{"formula": "stannous oxide", "case": "N substituting for O (NO) in a sheet, 5.56% N", "xc": "DFT (LDA)", "density of states within about 0.4 eV of the Fermi level [states/eV per atom]": 0.158}